DFT results

We ran ωB97M-V/C-PCM//B3LYP-D4 on the aqueous cleavage of the Si-Cl bond of Si(OSiH3)(OH)2-Cl (a cluster model of SiO2 with leftover Cl) by water (helped by HF) (3 further explicit waters, etchant at 1 mol/L, associative path) (remark: this method missed its lab check; the change with temperature is unreliable) and found that its log10 of the Eyring rate per bond in s⁻¹ (80 °C, 1 mol/L of etchant) is 3.6.
We ran r²SCAN ΔSCF on r²SCAN+rVV10 geometries on a surface Co atom (bonded to 9 Co, and to Si of the adsorbate; level with the adsorbate-free surface's top heavy atom; one of 3 alike) beside reacted SiH2I2 (split into SiH (on Co), H (on Co) and 2 × I (on Co)) on adsorbate-free Co(0001) (coverage 1.19 per nm²) (remark: its lab check passed, but had no case like this; its calibration, in a metal, may not carry over; other products may be lower; about the mean of a spin-split line) and found that its core-level Co 2p3/2 binding energy (from the Fermi level, calibrated to one measured line) is 778.33 eV.